According to DFT (r2SCAN), Ti6Fe5Ru (Immm) has an average partial charge on titanium by Bader partitioning of 1.33 e, an average partial charge on iron by Bader partitioning of -1.25 e and an average partial charge on ruthenium by Bader partitioning of -1.74 e.

According to r2SCAN+rVV10, Cs3Pb2PaS6 (C2/m) has an average partial charge on cesium by Bader partitioning of 0.79 e, an average partial charge on lead by Bader partitioning of 1.07 e, an average partial charge on protactinium by Bader partitioning of 2.34 e and an average partial charge on sulfur by Bader partitioning of -1.14 e.

According to DFT (r2SCAN), RbH4Cl (Pmmn) has an average partial charge on rubidium by Bader partitioning of 0.87 e, an average partial charge on hydrogen by Bader partitioning of -0.01 e and an average partial charge on chlorine by Bader partitioning of -0.84 e.

According to r2SCAN+rVV10, LaGaTe2 (R-3m) has an average partial charge on lanthanum by Bader partitioning of 1.70 e, an average partial charge on gallium by Bader partitioning of 0.46 e and an average partial charge on tellurium by Bader partitioning of -1.08 e.

At the DFT (r2SCAN) level, K2Au (I4/mcm) shows an average partial charge on potassium by Bader partitioning of 0.64 e and an average partial charge on gold by Bader partitioning of -1.19 e.

According to DFT (r2SCAN), NbW2Si6 (C222) has an average partial charge on niobium by Bader partitioning of 0.84 e, an average partial charge on tungsten by Bader partitioning of 0.19 e and an average partial charge on silicon by Bader partitioning of -0.20 e.

According to r2SCAN+rVV10, C5H2S4 (P212121) has an average partial charge on carbon by Bader partitioning of -0.29 e, an average partial charge on hydrogen by Bader partitioning of 0.13 e and an average partial charge on sulfur by Bader partitioning of 0.30 e.

According to DFT (r2SCAN), SrNiCu2Ga4 (R-3m) has an average partial charge on strontium by Bader partitioning of 1.35 e, an average partial charge on nickel by Bader partitioning of -0.33 e, an average partial charge on copper by Bader partitioning of -0.33 e and an average partial charge on gallium by Bader partitioning of -0.09 e.

At the r2SCAN+U+rVV10 level, Mn(OH)Cl (Pnma) shows an average partial charge on manganese by Bader partitioning of 1.52 e, an average partial charge on oxygen by Bader partitioning of -1.34 e, an average partial charge on hydrogen by Bader partitioning of 0.59 e and an average partial charge on chlorine by Bader partitioning of -0.77 e.

At the DFT (r2SCAN) level, La4FeRu3As4O4 (P-4m2) shows an average partial charge on lanthanum by Bader partitioning of 2.01 e, an average partial charge on iron by Bader partitioning of 0.51 e, an average partial charge on ruthenium by Bader partitioning of -0.22 e, an average partial charge on arsenic by Bader partitioning of -0.62 e and an average partial charge on oxygen by Bader partitioning of -1.35 e.

According to DFT (r2SCAN), Sr2Pt3GaAl4 (P-4m2) has an average partial charge on strontium by Bader partitioning of 1.39 e, an average partial charge on platinum by Bader partitioning of -2.80 e, an average partial charge on gallium by Bader partitioning of -0.96 e and an average partial charge on aluminum by Bader partitioning of 1.65 e.

At the DFT (r2SCAN) level, BaV10S16 (P-1) shows an average partial charge on barium by Bader partitioning of 1.59 e, an average partial charge on vanadium by Bader partitioning of 1.50 e and an average partial charge on sulfur by Bader partitioning of -1.04 e.

According to DFT (r2SCAN), Sr3Ta6Si4O26 (P-62m) has an average partial charge on strontium by Bader partitioning of 1.71 e, an average partial charge on tantalum by Bader partitioning of 3.10 e, an average partial charge on silicon by Bader partitioning of 3.34 e and an average partial charge on oxygen by Bader partitioning of -1.43 e.

At the r2SCAN+rVV10 level, AlBr3 (P21/c) shows an average partial charge on aluminum by Bader partitioning of 2.35 e and an average partial charge on bromine by Bader partitioning of -0.78 e.

At the DFT (r2SCAN) level, Ti6C5F (C2/m) shows an average partial charge on titanium by Bader partitioning of 1.76 e, an average partial charge on carbon by Bader partitioning of -1.93 e and an average partial charge on fluorine by Bader partitioning of -0.89 e.

At the DFT (r2SCAN) level, Nb3S4 (P63/m) shows an average partial charge on niobium by Bader partitioning of 1.43 e and an average partial charge on sulfur by Bader partitioning of -1.07 e.